First-principles data

vdW-DF-cx run on δ-titanium nitride finished: density of states within about 0.4 eV of the Fermi level = 0.406 states/eV per atom, shear modulus (Hill average) = 200.0 GPa, Young's modulus (Hill average) = 489.8 GPa, elastic constant C11 = 634.7 GPa, elastic constant C12 = 126.5 GPa, elastic constant C44 = 170.4 GPa; vs measured: shear modulus = 210 GPa (polycrystal, 298 K), Young's modulus = 350 GPa, C11 = 625 GPa (cubic), C12 = 165 GPa (cubic), C44 = 163 GPa (cubic)
MS1 run on orthorhombic Y3Ir2Pd (space group No. 65), Co incorporated on the Ir sublattice (CoIr), 12.5% Co (remark: doubtful: the run may have ended in a false, metastable or unconverged electronic or spin state) finished: density of states within about 0.4 eV of the Fermi level = 0.487 states/eV per atom, net spin moment of the cell = 0.000 μB, largest spin moment on one atom = 0.000 μB
HISS run on tetragonal BaPd2SnSb (space group No. 129), neutral Sn vacancy (VSn), 30-atom cell finished: density of states within about 0.4 eV of the Fermi level = 0.469 states/eV per atom
HSE06 run on tetragonal PdAuIn4 (space group No. 123), neutral interstitial B atom (B_i), 24-atom cell finished: density of states within about 0.4 eV of the Fermi level = 0.279 states/eV per atom
PBEsol run on FeRhCu2 (space group I-4m2), Zn substituting for Fe, 1 in 8 finished: density of states within about 0.4 eV of the Fermi level = 0.656 states/eV per atom, spin polarisation near the Fermi level = -25.74 %, net spin moment of the cell = 24.83 μB, largest spin moment on one atom = 2.939 μB
MS-B86bl run on K2Hf2BrCl5 (space group Amm2) (remark: doubtful) finished: density of states within about 0.4 eV of the Fermi level = 0.335 states/eV per atom
r2SCAN+D3(BJ)-ATM run on NbMoSe4, neutral Mo vacancy (VMo) in a sheet, 36-atom cell finished: density of states within about 0.4 eV of the Fermi level = 0.495 states/eV per atom
r2SCAN run on cubic Ca3InO (space group No. 221) finished: density of states within about 0.4 eV of the Fermi level = 0.506 states/eV per atom
AM05 run on tetragonal Sc2HfIr9 (space group No. 123), neutral interstitial B atom (B_i), 24-atom cell finished: density of states within about 0.4 eV of the Fermi level = 0.757 states/eV per atom
optPBE-vdW run on L12 Pt3Sn (space group Pm-3m), Li substituting for Sn, 1 in 8 finished: density of states within about 0.4 eV of the Fermi level = 0.487 states/eV per atom
r2SCAN run on tetragonal Hf2CN (space group No. 141), O incorporated on the N sublattice (ON), 1 in 8 finished: density of states within about 0.4 eV of the Fermi level = 0.213 states/eV per atom
PBEsol run on Fe3Ge (space group Pm-3m), Bi substituting for Fe, 8.33% Bi finished: density of states within about 0.4 eV of the Fermi level = 1.120 states/eV per atom, spin polarisation near the Fermi level = -40.00 %, net spin moment of the cell = 22.48 μB, largest spin moment on one atom = 2.300 μB
GAM run on tetragonal RuPt14Pd (space group No. 123), neutral Pt vacancy (VPt) (site 1 of 5), 32-atom cell finished: density of states within about 0.4 eV of the Fermi level = 1.504 states/eV per atom
HISS run on cubic VIr3 (space group No. 221) finished: density of states within about 0.4 eV of the Fermi level = 0.327 states/eV per atom
PBEsol run on triclinic Ba3Ag8Ga3 (space group No. 2), La incorporated on the Ba sublattice (LaBa) (17-fold site), 1 in 6 finished: density of states within about 0.4 eV of the Fermi level = 0.494 states/eV per atom
r2SCAN+SOC run on orthorhombic CaYAu2Ga4 (space group No. 38), neutral Ga vacancy (VGa) (site 1 of 2), 32-atom cell finished: density of states within about 0.4 eV of the Fermi level = 0.312 states/eV per atom